Computed values

AM05 run on TiCs2Se3 (#63) finished: formation energy = -1.42 eV atom⁻¹
HSE06 run on NaScS2 (#166) finished: formation energy = -1.94 eV atom⁻¹
r2SCAN+rVV10 run on Sn2GeSSe5 (#156) finished: formation energy = -0.34 eV atom⁻¹
LDA run on MoWTiTa (#99) finished: formation energy = -0.07 eV atom⁻¹
PET-OMat-S (machine-learned potential) run on Pt3PdIr4 (#139) finished: formation energy = 0.11 eV atom⁻¹
HSE06 run on Al2Ga3P4Sb (#160) finished: formation energy = -0.50 eV atom⁻¹
HSE06 run on Ag2AuTeSe3Br (Cm) finished: formation energy = -0.16 eV atom⁻¹
r2SCAN-L run on CsSiS3 (#2) finished: formation energy = -0.98 eV atom⁻¹